{"compound": "Cd3Hg3Sb4", "space_group": "P-42m", "system": "at 6 GPa", "method": "PBE", "remark": "doubtful", "D(E) averaged from about 0.2 eV below to about 0.2 eV above EF [states/eV per atom]": 0.291}
{"compound": "SnV2Ge", "space_group": "Pmmm", "system": "at 8 GPa", "method": "BLYP", "D(E) averaged from about 0.2 eV below to about 0.2 eV above EF [states/eV per atom]": 0.817, "average band velocity magnitude at EF [10⁵ m/s]": 3.702}
{"compound": "Nb2Si3C4Ge", "space_group": "R3m", "method": "r²SCAN", "D(E) averaged from about 0.2 eV below to about 0.2 eV above EF [states/eV per atom]": 0.476}
{"compound": "VSnO4", "space_group": "Cmmm", "system": "+1.2% shear strain between [100] and [001]", "method": "PBEsol", "D(E) averaged from about 0.2 eV below to about 0.2 eV above EF [states/eV per atom]": 0.316, "spin polarization near the Fermi level [%]": 99.99, "maximum local spin moment [μB]": 1.000, "E_strained − E_unstrained [meV atom⁻¹]": 0.682, "shear stress τ [GPa]": 1.648}
{"compound": "BiPb2AsO6", "space_group": "P4/mmm", "method": "PBE", "D(E) averaged from about 0.2 eV below to about 0.2 eV above EF [states/eV per atom]": 0.187}
{"compound": "Co3Pt3Fe2", "space_group": "P4mm", "system": "+2.4% biaxial strain in the (001) plane", "method": "LDA", "D(E) averaged from about 0.2 eV below to about 0.2 eV above EF [states/eV per atom]": 0.975, "spin polarization near the Fermi level [%]": -34.96, "maximum local spin moment [μB]": 2.884}
{"compound": "CoFe", "space_group": "Cmmm", "measured": "Fe0.5Co0.5 (alloy): ordered moment 2.9 μB (for Fe, neutron diffraction)", "method": "PBEsol", "D(E) averaged from about 0.2 eV below to about 0.2 eV above EF [states/eV per atom]": 0.912, "average band velocity magnitude at EF [10⁵ m/s]": 3.554, "spin polarization near the Fermi level [%]": -62.33, "maximum local spin moment [μB]": 2.529}
{"compound": "TiBeCTe", "space_group": "I212121", "method": "r²SCAN", "D(E) averaged from about 0.2 eV below to about 0.2 eV above EF [states/eV per atom]": 0.527}
{"compound": "MnFeCo6", "space_group": "P4/mmm", "method": "PBEsol", "D(E) averaged from about 0.2 eV below to about 0.2 eV above EF [states/eV per atom]": 1.591, "maximum local spin moment [μB]": 2.471}
{"compound": "C49 TiSi2", "space_group": "Cmcm", "method": "PBE", "remark": "doubtful: the average over energy may be far from the value at the Fermi level itself, and can even change the other way", "D(E) averaged from about 0.2 eV below to about 0.2 eV above EF [states/eV per atom]": 0.263}
{"compound": "Cu5Pd", "space_group": "C2/m", "system": "+1.6% biaxial strain in the (010) plane, other dimensions held", "method": "PBE+SOC", "D(E) averaged from about 0.2 eV below to about 0.2 eV above EF [states/eV per atom]": 0.329}
{"compound": "MoSnCu2S6", "space_group": "R3", "method": "RPBE", "D(E) averaged from about 0.2 eV below to about 0.2 eV above EF [states/eV per atom]": 0.332}